Simulation summary

formula; space group; method; computed energy band gap [eV]
Eu2O2(SO4); C2/c; HSE06 hybrid DFT; 2.90